{"formula": "Al4Au5Hf", "sg": "P4/mmm", "case": "in the HfIr5Al4 lattice", "xc": "r²SCAN", "mean distance to the nearest neighbour [Å]": 2.612, "mean distance from the Au site to its first shell of neighbours [Å]": 2.769}
{"formula": "VNbO5", "sg": "Pmn21", "xc": "r2SCAN+D3(BJ)", "volume [Å³ per atom]": 13.0}
{"formula": "CrCuSe2", "sg": "R3m", "case": "pressurized to 5 GPa", "xc": "v2-sregTM", "magnetic moment [μB per atom]": 0.75}
{"formula": "Sr3BaH4N4", "sg": "Imm2", "xc": "DD-r2SCANH+SOC", "calculated band gap [eV]": 3.21}
{"formula": "ordered Ba0.75Ca0.25Te", "sg": "Cmmm", "xc": "SevenNet-0 (machine-learned potential)", "formation energy [eV per atom]": -1.79}
{"formula": "AuRb2Cs2I3", "sg": "Cmmm", "xc": "PET-MAD-S 1.6+D3(BJ) (machine-learned potential)", "volume [Å³ per atom]": 50.3}
{"formula": "Cu2Hg2CdTe5", "sg": "R3m", "xc": "PET-OMAD-S (machine-learned potential)", "elastic constant C44 [GPa]": 5.72, "Poisson's ratio (Hill average)": 0.403, "longitudinal speed of sound in a polycrystal [km/s]": 2.888, "transverse speed of sound in a polycrystal [km/s]": 1.162, "elastic Debye temperature [K]": 126.0}
{"formula": "Li2RbCsBr2Cl2", "sg": "Amm2", "xc": "r²SCAN", "formation energy [eV per atom]": -2.05}
{"formula": "TiInSeS", "sg": "R3m", "case": "on the lattice of ZrInSeS", "xc": "PBEsol", "mean distance to the nearest neighbour [Å]": 2.686, "mean distance from the Ti site to its 6 nearest neighbours [Å]": 2.531}
{"formula": "CuY2O2", "sg": "I4/mmm", "case": "in the Y2AuO2 lattice", "xc": "r²SCAN", "remark": "without LO-TO splitting", "highest zone-center phonon [cm⁻¹]": 537}
{"formula": "Al2Ti6O", "sg": "P-3m1", "xc": "r2SCAN+D3(BJ)", "formation energy [eV per atom]": -0.95}
{"formula": "InGaNAs", "sg": "Pmn21", "case": "(001) plane strained biaxially by -1%", "xc": "r²SCAN", "density of states within about 0.2 eV of the Fermi level [states/eV per atom]": 0.017, "energy relative to the unstrained cell [meV/atom]": 1.565, "mean in-plane stress, positive in tension [GPa]": -1.353}
{"formula": "Heusler Co2FeGe", "sg": "Fm-3m", "case": "uniaxial strain ∥ [111]: -0.8%", "xc": "MS0", "volume [Å³ per atom]": 11.5}
{"formula": "InLaF6", "sg": "Fm-3m", "case": "(001) plane strained biaxially by -1%", "xc": "DSH+SOC", "calculated band gap [eV]": 12.23}
{"formula": "NiCu2", "sg": "P-3m1", "case": "+0.75% uniaxial strain along [11-20]", "xc": "WC", "density of states within about 0.2 eV of the Fermi level [states/eV per atom]": 0.597, "mean Fermi velocity [10⁵ m/s]": 4.741}
{"formula": "TaScO4", "sg": "I-4m2", "xc": "SCAN+rVV10", "hole mass (harmonic mean over directions) [m_e]": 1.815}
{"formula": "AuSr2", "sg": "Pnnm", "xc": "MACE-MPA-0 (machine-learned potential)", "formation energy [eV per atom]": -0.56}
{"formula": "Al5P2AsSb2", "sg": "R3m", "xc": "optB86b-vdW", "electron effective mass [electron masses]": 0.36}
{"formula": "ZnTe", "sg": "P63mc", "case": "pressurized to 1 GPa", "xc": "HSE06", "change in volume [%]": -1.995}
{"formula": "YLiSeTe", "sg": "R3m", "xc": "LDA", "calculated band gap [eV]": 1.01}
{"formula": "Rh2Ti2AsP", "sg": "P-4m2", "case": "in the Zr2Rh2AsP lattice", "xc": "r²SCAN", "calculated band gap [eV]": 0.99}
{"formula": "Ba3SSe2", "sg": "C2/c", "xc": "PBEsol", "transverse speed of sound in a polycrystal [km/s]": 2.200, "elastic Debye temperature [K]": 224.8}
{"formula": "Ta2Se3", "sg": "P21/m", "case": "(010) plane strained biaxially by -2%", "xc": "r²SCAN", "lowest optical phonon at the zone centre (negative if imaginary) [cm⁻¹]": 71.11}
{"formula": "α′-InAg3", "case": "uniaxial strain ∥ [111]: +0.5%", "xc": "BEEF-vdW", "calculated band gap [eV]": 0.00}